Computed values

Task: estimate the HSE06 result for rhombohedral W2Ba3O9 [R-3c].
Answer: enthalpy of formation -2.7 eV atom⁻¹

Task: estimate the BLYP result for monoclinic Pd8Si2P [C2/m] (remark: doubtful: it includes the strain energy of another functional's geometry).
Answer: enthalpy of formation -0.4 eV atom⁻¹

Task: estimate the PBEsol result for tetragonal RaLi2GeTe4 [I-42m].
Answer: enthalpy of formation -0.8 eV atom⁻¹

Q: What does optPBE-vdW give for VTaGe [P-62m]?
A: The enthalpy of formation is -0.3 eV atom⁻¹.

Task: estimate the r2SCAN result for orthorhombic HgBa2As2 [Cmc21].
Answer: enthalpy of formation -1.1 eV atom⁻¹

Task: estimate the HSE06 result for hexagonal Si3C [P-6m2] (remark: doubtful: it includes the strain energy of another functional's geometry).
Answer: enthalpy of formation 0.4 eV atom⁻¹

Task: estimate the r2SCAN result for tetragonal AuFrI2Cl [I4/mmm].
Answer: enthalpy of formation -1.1 eV atom⁻¹

Task: estimate the PBEsol+D3(BJ) result for K2NaGaH6 [Fm-3m].
Answer: enthalpy of formation -0.2 eV atom⁻¹

Task: estimate the r2SCAN result for cubic CrMo2W [F-43m].
Answer: enthalpy of formation 0.1 eV atom⁻¹

Q: What does optB86b-vdW give for V2Al3 [P4/m] (remark: doubtful: it includes the strain energy of another functional's geometry)?
A: The enthalpy of formation is -0.2 eV atom⁻¹.

Q: What does LDA give for triclinic MoNb2TaAs4 [P1] (remark: doubtful: it includes the strain energy of another functional's geometry)?
A: The enthalpy of formation is -0.6 eV atom⁻¹.

Task: estimate the HSE06 result for monoclinic Cu3SrGe2 [C2/m] (remark: doubtful: it includes the strain energy of another functional's geometry).
Answer: enthalpy of formation -0.3 eV atom⁻¹

Q: What does SevenNet-0 (machine-learned potential) give for V6ZnHgN [I4/mmm]?
A: The enthalpy of formation is -0.2 eV atom⁻¹.

Task: estimate the MACE-MPA-0 (machine-learned potential) result for ScHfTaO6 [P42nm].
Answer: enthalpy of formation -3.5 eV atom⁻¹

Task: estimate the SevenNet-l3i5 (machine-learned potential) result for tetragonal Nb2ScSi2 [P4/mbm].
Answer: enthalpy of formation -0.6 eV atom⁻¹

Task: estimate the LAK result for tetragonal Be2SrP2 [I4/mmm] (remark: doubtful: it includes the strain energy of another functional's geometry).
Answer: enthalpy of formation -0.8 eV atom⁻¹